Calculated properties

| Compound | Symmetry | Case | Functional | Remark | Result |
|---|---|---|---|---|---|
| Ta2WMoN4(010) | Cm | 4.6 Å thin film | BLYP | - | average DOS within approximately ±0.2 eV of the Fermi level 0.364 states/eV per atom |
| TiPtSi2 | Pmn2_1 | - | optB88-vdW | doubtful: it includes the strain energy of another functional's geometry | E_f -0.4 eV atom⁻¹ |
| RhCo | R-3m | neutral Co vacancy, rhodium-rich, 32 atoms/cell | DFT-r2SCAN | doubtful: it includes the strain energy of another functional's geometry | energy of formation 1.7 eV |
| InMnO3 | P6_3/mmc | Sn incorporated on the Mn sublattice, x_Sn = 12.5% | DFT-r2SCAN | not the ground state | average DOS within approximately ±0.4 eV of the Fermi level 0.108 states/eV per atom; spin polarisation of the electronic states near the Fermi level 94.07 %; net μ_spin per cell 28.98 μ_B; maximum site-projected spin moment 3.440 μ_B |
| B2 FeRh | Pm-3m | (110) surface, 17.0 Å film | MACE-MPA-0 (machine-learned potential) | - | γ_surf 1.9 J/m^2 |
| NaAgO | I4/mmm | (110) surface, 19.9 Å film | MACE-MPA-0+D3(BJ) (machine-learned potential) | - | γ_surf 0.6 J/m^2 |
| BeZn2SSe2(11-20) | P3m1 | 3.8 Å thin film | r2SCAN+D4 | - | calculated band gap 3.6 eV |
| TaS(11-20) | P-6m2 | 6.5 Å thin film | BLYP | - | vacuum work function 3.4 eV |
| Al2Ti(111) | Fm-3m | 17.8 Å thin film | vdW-DF-cx | - | average DOS within approximately ±0.2 eV of the Fermi level 0.842 states/eV per atom |
| Na3In2CoO6 | C2/m | - | DFT-PBEsol | doubtful | electron band mass 4.03 m0 |
| ThWB4 | Cmmm | La incorporated on the Th sublattice, 1 of 4 replaced | DFT-r2SCAN | - | substitution energy E_sub 0.4 eV |
| In4P3As | Pm | Ge substituting for P (site 3 of 3), 1 in 12 | DFT-PBE | - | calculated HOMO-LUMO energy gap ΔE_HL 0.000 eV |